At the PBEsol ΔSCF on r2SCAN geometries level, a vacancy–Y defect pair (V_O–Y_Ge) in hexagonal GeO₂ (charge +1, atom: Y with 4 O at 2.05 to 2.94 Å, part of the defect) (remark: such values missed their lab check, which had only other elements) shows an Y 3d core-level binding energy shift relative to substitutional Y on the Ge site in charge state -1 of 2.30 eV.